Calculated properties

unsupported 8-cation-layer (001) slab cleaved from ferroelectric o-Hf<sub>0.5</sub>Zr<sub>0.5</sub>O<sub>2</sub> (Pca21), polar axis along c, alternating Hf and Zr planes, 1 OH⁻ adsorbed on the positive surface and 1 H⁺ on the negative surface per 26 Å² cell
functional: r2SCAN+rVV10
remark: not checked against measurements
interlayer relaxation between cation layers 7 and 8 relative to the bulk (numbered from the positive polar surface): -1.2 %